Simulation summary

* tetragonal W₉Tc₁₁Zn₃Si₃₇ in P4mm, no. 99: r²SCAN cell volume per atom 13.1 A^3/atom